With DD-PBE0 on HSE06 geometries, we obtain for La on Zr's site next to W on Hf's site in HfZrO4 (Pc) (polar orthorhombic phase, Hf and Zr in alternate (001) planes, charge -1, spin 1, about C1 symmetry, nucleus: W with 7 O at 1.93 to 2.26 Å, part of the defect and with the most spin) (remark: transition-metal guests' couplings missed their lab check; the orbital term is left out, and may be large; the isotropic part lacks core polarization) a dipolar hyperfine constant T(¹⁸³W) (A∥ = A_iso + 2T) of 9.43 MHz.

Calculations on the Vac(Si)-Sc(Si) associate in 4H-SiC (P63mc) (at the h site of Si and the k site of Si, spin moment 3 μB in charge state -2 and 2 μB in charge state -3) with HISS (remark: the same atoms are lower as another defect; the spin is unsure; the pair isn't bound at some charges) yield a mass-weighted atomic displacement between the relaxed -2 and -3 charge states of 1.81 amu^½ Å and a maximum displacement of any atom between the q = -2 and q = -3 geometries of 0.20 Å.

With ωB97X-D3(BJ), we obtain for gaseous Cr(CO)4(N2)⁺ (quartet, cation of: tetracarbonyl(dinitrogen)chromium) (remark: a ground state's spin is unsure) a Hirshfeld charge on Cr of 0.39 e, a Hirshfeld charge on each CO ligand of 0.11 e, a Hirshfeld charge on the dinitrogen ligand of 0.16 e, a Hirshfeld atomic spin population of chromium of 2.76, a sum of the C and O Hirshfeld spin populations in each carbonyl ligand of 0.04 and a Hirshfeld spin population on the dinitrogen ligand of 0.07.

With HSE06, we obtain for a Si vacancy near the interface of SiO2 on the polar faces of 4H-SiC (model 3) (3.2 Å into the 4H-SiC from interface 1, the Si face, (0001), of 4H-SiC against SiO2, at a site bonded to 4 C) (remark: one site in one model; this method missed its lab check) a Fermi contact term of the C-13 hyperfine interaction on the highest-spin-density atom, charge state -3 of 118.2 MHz.